First-principles data

O interstitial in amorphous InGaZnO₄ (cooling rate 3 K/ps), charge state -1, O–In bond lengths 2.13, 2.17 and 2.34 Å / r²SCAN (remark: a learned potential made the glass) / Bader charge on that O atom: -0.99 e